Q: What does GGA-PBEsol give for a nanosheet of MoWSe₄ (remark: doubtful: the cell and its end members may not have kept one structure)?
A: The mixing energy relative to isostructural MoSe₂ and WSe₂ sheets is -1.661 meV per atom.